DFT results

HISS gives one added water molecule (whole or as two hydroxyls) in amorphous InGaZnO4 of low density (5.53 g/cm³) (remark: a learned potential made the glass; not checked against measurements, and a related check on crystals missed) a standard deviation over sites neighbouring voids of the molecule → 2 OH dissociation energy of 0.48 eV.